When PuSbTe [P4/nmm] is calculated with PBEsol, the net moment is 1.63 μB/atom.
When a (001) slab of Ge1 Sc1 Zr1 [P4/nmm] (7.5 Å thick film) is calculated with HISS (remark: doubtful: it includes the strain energy of another functional's geometry), the surface energy is 1.03 J/m2.
We ran PBEsol on Fe1 Ni1 Zn2 [P4/mmm] and found that its bulk modulus is 163 GPa.
We ran HSE06 on a (010) slab of orthorhombic tungsten phosphide (9.7 Å thick film) and found that its work function is 4.54 eV.
We ran rigid-ion Morse (force field) on Ba1 O8 Sn2 Sr3 [Cm] (remark: doubtful) and found that its bulk modulus is 107 GPa.
When a substitutional In impurity at the Zn site in Mn1 O6 Ti2 Zn1 [R3] (1 out of 4) is calculated with PBEsol+U, the largest spin moment on one atom is 4.591 μB.
We ran r²SCAN on a neutral Hg-on-S antisite in Cd2HgSTe2 [I-4m2] (30-atom cell) and found that its net spin moment of the cell is 1.998 μB and its largest spin moment on one atom is 0.106 μB.
We ran v2-sregTM on MnRuBi4 [P2/m] and found that its net moment is 0.59 μB/atom.
When neutral interstitial B in Ag6 Al6 La1 [C2/m] (periodic cell with 26 atoms) is calculated with r²SCAN, the density of states within about 0.4 eV of the Fermi level is 0.275 states/eV per atom.
We ran HSE06 on Ga1 La1 Se2 [Pm] and found that its energy of formation is -1.58 eV/atom.
When Na2InBiI6 [R3] is calculated with r²SCAN+D3(BJ), the calculated widest gap near the Fermi level is 1.749 eV and the calculated gap between filled and empty levels is 1.749 eV.
We ran r²SCAN+D3(BJ) on the neutral Sb self-interstitial in Sb4 Te7 Y1 [P$\bar{3}$m1] (36-atom simulation cell, with respect to the elemental phases) and found that its defect formation energy is 0.58 eV.
We ran r²SCAN on a (100) slab of C4 Hf1 Zr5 [C2/m] (20.8 Å thick film) and found that its work function is 3.05 eV.
When neutral interstitial B in Ba2 La4 O2 Sb3 [I4/mmm] (33-atom simulation cell, with respect to the elemental phases) is calculated with r²SCAN, the defect formation energy is 1.65 eV.
We ran MACE-MPA-0+D3(BJ) (machine-learned potential) on AgGaP2Se5S [P1] and found that its bulk modulus is 35 GPa.
When a substitutional O impurity at the N site (site 3 of 4) in As1 In6 N4 P1 [P3m1] (1 out of 12) is calculated with r²SCAN, the substitution energy is -2.43 eV.
We ran PET-MAD-S 1.6 (machine-learned potential) on Pd1 Rh2 Zn3 [P4/mmm] and found that its volume is 13.5 Å³/atom.
When a (010) film of Pd6AuZn2 (about 11 Å thick ({001} on the underlying tetragonal axes), with Pt for the outermost Pd) is calculated with HSE06, the work function is 5.62 eV.
We ran r²SCAN on a substitutional As impurity at the P site (5-fold site) in molybdenum diphosphide [Cmc2$_1$] (4.17% As doping) and found that its density of states within about 0.4 eV of the Fermi level is 0.163 states/eV per atom.
When a (100) slab of Ir1 Y3 [Pnma] (10.7 Å thick film) is calculated with r²SCAN+SOC, the work function is 3.09 eV.
When a (100) slab of Pt1 Ta4 [I4/m] (7.1 Å thick film) is calculated with HSE06, the density of states within about 0.2 eV of the Fermi level is 0.623 states/eV per atom.
When a (010) slab of Ag1 Ba2 In2 [C2/m] (7.8 Å thick film) is calculated with r²SCAN, the density of states within about 0.2 eV of the Fermi level is 0.634 states/eV per atom.
We ran r²SCAN+rVV10+SOC on Cu1 F3 Tl1 [I4/mcm] (remark: doubtful: it includes the strain energy of another functional's geometry) and found that its energy of formation is -1.83 eV/atom.
When Lu substituting for Ta in beta-TaNO [P21/c] (6.25% Lu) is calculated with PBEsol (remark: doubtful: the moment doesn't fit the electron count, so bands are partly filled on this k-mesh), the net spin moment of the cell is 0.983 μB and the largest spin moment on one atom is 0.182 μB.